Simulation summary

| formula | space group | system | functional | remark | result |
|---|---|---|---|---|---|
| Ir2NiSi6 | I4/mmm | - | PET-OMat-S (machine-learned potential) | - | c44 45.76 GPa |
| HfMoN2 | P-6m2 | at p = 10 GPa | r²SCAN | - | V/N 11 Å³ per atom |
| As2CuP2Pd5 | Fmm2 | - | rev-vdW-DF2 | - | N(E) within ~0.2 eV of E_F 0.608 states/eV per atom |
| AlLa2MnO6 | P4/mmm | at p = 8 GPa | r²SCAN | doubtful | total magnetic moment per atom 0.4 μB per atom |